With r2SCAN+rVV10 with HSE06 band edges, we obtain for hexagonal Zr5Si3 (10-10) on an orthorhombic molybdenum trioxide (100) substrate (remark: this method failed a lab check: a barrier's change between two metals on one substrate) an electron barrier of 0.172 eV and a hole barrier of 3.03 eV. Calculations on tetragonal molybdenum disilicide (110) on a rhombohedral RbHoS2 (0001) substrate, coincidence cell 2 with r2SCAN+rVV10 with HSE06 band edges (remark: this method failed a lab check: a barrier's change between two metals on one substrate; 4f levels left out) yield an electron barrier of 2.87 eV and a hole barrier of 0.281 eV. Calculations on titanium nitride (001) on an alumina (100) (β-gallia type) substrate with r2SCAN+rVV10 with HSE06 band edges yield an electron barrier of 1.43 eV. Calculations on the GaAsP (P fraction 0.3125)/gallium arsenide heterojunction, (001) orientation, at the in-plane lattice constant of GaAs with HSE06 with spin–orbit coupling yield an electron barrier from the first layer into the second of -0.163 eV, a hole barrier from the first layer into the second of -0.0823 eV, a calculated first layer's gap of 1.55 eV and a calculated second layer's gap of 1.30 eV. With r2SCAN+rVV10, we obtain for orthorhombic disilicon dinitride oxide (010) with a tetragonal Ba2Nb5O9 (001) overlayer a shortest distance across of 1.74 Å and an interface dipole of -2.35 eV. Calculations on titanium aluminide (101) on a rhombohedral oxyfluoride-type yttrium oxyfluoride (0001) substrate with r2SCAN+rVV10 yield a spacing of 1.53 Å. Calculations on rhombohedral CuRhO2 (10-14) on rhombohedral In5Cl9 (10-11) with r2SCAN+rVV10 with HSE06 band edges yield a valence offset (film less substrate) of 1.65 eV and a conduction offset (film less substrate) of 0.260 eV. With r2SCAN+rVV10 with HSE06 band edges, we obtain for hexagonal YCu5 (11-21) on a cubic boron phosphide (110) substrate (remark: this method failed a lab check: a barrier's change between two metals on one substrate) an electron barrier of 1.38 eV and a hole barrier of 0.566 eV. Calculations on MgZn2Te3 [Cc, No. 9] with HSE06 yield a calculated least direct gap of 2.52 eV. With r2SCAN+rVV10, we obtain for P63/mmc AuSn(10-11) on Fm-3m Cu(111), fit 2 a work of separation of 2.25 J/m², a shortest distance across of 2.50 Å and a contact potential of -0.508 eV. Calculations on Hf3SnO8 [P2, No. 3] with r²SCAN yield a net moment of 0.00 μB/atom. With r2SCAN+rVV10, we obtain for bcc tungsten (110) with an orthorhombic Ti9Se2 (010) overlayer a work of separation of 3.40 J/m², a shortest distance across of 2.51 Å and a contact potential of -0.956 eV. Calculations on Pc Ag2ZnSiS4(010) on C2/c BiVO4(110), fit 2 with r2SCAN+rVV10 with HSE06 band edges yield a valence offset (film less substrate) of 1.00 eV and a conduction offset (film less substrate) of 0.846 eV. With dielectric-dependent PBE0, we obtain for a lanthanum niobate gate dielectric on 4H-SiC (remark: a learned potential made the glass) a calculated insulator gap of 5.36 eV. With r2SCAN+rVV10 with HSE06 band edges, we obtain for rhombohedral magnesium cyanamide (01-12) on hexagonal BaAgSb (10-12) a valence offset (film less substrate) of -3.28 eV and a conduction offset (film less substrate) of 1.39 eV. Calculations on R-3m RbTbS2(0001) on P63/mmc MoTe2(0001) with r2SCAN+rVV10 with HSE06 band edges (remark: 4f levels left out) yield a valence offset (film less substrate) of 0.721 eV and a conduction offset (film less substrate) of 2.64 eV.